{"compound": "CaRu2S4O2", "space_group": "No. 5", "method": "r²SCAN", "remark": "doubtful: it includes the strain energy of another functional's geometry", "energy of mixing from CaRu2O6 and CaRu2S6 in the P-31m structure [meV/atom]": 110.4}